* gas-phase dissociative ionization e⁻ + ZnMe(OSiMe3) → ZnMe⁺ + OSiMe3 + 2 e⁻: PBE0-D3(BJ)//ωB97X-D3(BJ) (remark: not checked against measurements) thermochemical threshold energy at 0 K 11.72 eV
* MoFCl2⁺ + F + 2e⁻ channel in electron ionization of gaseous MoF2Cl2: ωB97M-V//ωB97X-D3(BJ) (remark: not checked against measurements) thermochemical threshold energy at 0 K 13.73 eV
* the gas-phase dissociative ionization e⁻ + WI5 → WI4 + I⁺ + 2 e⁻: B2GP-PLYP-D3(BJ)//ωB97X-D3(BJ) (remark: not checked against measurements; includes a large, rough spin-orbit shift) thermochemical threshold energy at 0 K 11.87 eV
* SiF(NH2)2⁺ + F + 2e⁻ channel in electron ionization of gaseous SiF2(NH2)2: B2GP-PLYP-D3(BJ)//ωB97X-D3(BJ) (remark: not checked against measurements) thermochemical threshold energy at 0 K 13.31 eV
* gas-phase dissociative electron attachment e⁻ + Rh(OMe)3 → Rh(OMe)2 + OCH3⁻: B2GP-PLYP-D3(BJ)//ωB97X-D3(BJ) (remark: not checked against measurements) thermochemical threshold energy at 0 K 0.98 eV
* the gas-phase dissociative electron attachment e⁻ + AsHI → AsH⁻ + I: CCSD(T)//ωB97X-D3(BJ) (remark: not checked against measurements) thermochemical threshold energy at 0 K 0.92 eV
* gas-phase reaction e + GaCl2 → GaCl + Cl⁺ + 2e: r2SCAN-D4//ωB97X-D3(BJ) (remark: not checked against measurements) thermochemical threshold energy at 0 K 15.27 eV
* gas-phase dissociative electron attachment e⁻ + SiF3(NHMe) → SiF3⁻ + NHMe: ωB97M-V//ωB97X-D3(BJ) (remark: not checked against measurements) thermochemical threshold energy at 0 K 2.31 eV
* MoFCl4⁺ + F + 2e⁻ channel in electron ionization of gaseous MoF2Cl4: ωB97M-V//ωB97X-D3(BJ) (remark: not checked against measurements) thermochemical threshold energy at 0 K 12.18 eV
* gas-phase reaction e + SnFBr → SnF + Br⁺ + 2e: r2SCAN-D4//ωB97X-D3(BJ) (remark: not checked against measurements) thermochemical threshold energy at 0 K 15.38 eV
* gas-phase dissociative electron attachment e⁻ + Ti(NMe2)(OH) → Ti(NMe2) + OH⁻: B2GP-PLYP-D3(BJ)//ωB97X-D3(BJ) (remark: not checked against measurements; a ground state's spin is unsure) thermochemical threshold energy at 0 K 3.57 eV
* gas-phase ion-pair formation e⁻ + ZnEtF → ZnEt⁺ + F⁻ + e⁻: B2GP-PLYP-D3(BJ)//ωB97X-D3(BJ) (remark: not checked against measurements) thermochemical threshold energy at 0 K 9.02 eV
* electron-induced heterolytic cleavage ZrHF3 → ZrHF2⁺ + F⁻ in the gas phase: B2GP-PLYP-D3(BJ)//ωB97X-D3(BJ) (remark: not checked against measurements) thermochemical threshold energy at 0 K 11.21 eV
* gas-phase dissociative ionization e⁻ + In(hfac) → In + hfac⁺ (rearranged) + 2 e⁻, hfac: hexafluoroacetylacetonato: PBE0-D3(BJ)//ωB97X-D3(BJ) (remark: not checked against measurements) thermochemical threshold energy at 0 K 14.24 eV
* the gas-phase ion-pair formation e⁻ + FeH(CO)4 → Fe(CO)4⁺ + H⁻ + e⁻: B2GP-PLYP-D3(BJ)//ωB97X-D3(BJ) (remark: not checked against measurements; a ground state's spin is unsure) thermochemical threshold energy at 0 K 10.14 eV
* gas-phase reaction e + IrClBr → IrBr + Cl⁺ + 2e: PBE0-D3(BJ)//ωB97X-D3(BJ) (remark: not checked against measurements) thermochemical threshold energy at 0 K 16.96 eV